formula & space group & functional & result \\
\hline
Na2PtCuAl4Si2 & I4/mmm & DFT (r2SCAN) & D$_{calc}$ 4.40 g/cm^3; cohesive energy per atom 3.90 eV atom⁻¹; density of states at the Fermi level 0.082 per eV per atom \\
Sc$_8$InSe$_6$S$_6$ & Pm, #6 & DFT (r2SCAN) & D$_{calc}$ 3.89 g/cm^3; signed distance to the hull of all other phases (positive above) 32 meV/atom; cohesive energy per atom 5.17 eV atom⁻¹; density of states at the Fermi level 0.19 per eV per atom \\
RbSnGeSiP3 & Cmc21 & r2SCAN+rVV10 & D$_{calc}$ 3.62 g/cm^3; signed distance to the hull of all other phases (positive above) -8 meV/atom; cohesive energy per atom 3.74 eV atom⁻¹ \\
Ti$_2$Co$_2$GeTe & Pmc2$_1$, #26 & DFT (r2SCAN) & D$_{calc}$ 7.80 g/cm^3; signed distance to the hull of all other phases (positive above) 218 meV/atom; cohesive energy per atom 4.57 eV atom⁻¹; density of states at the Fermi level 0.25 per eV per atom \\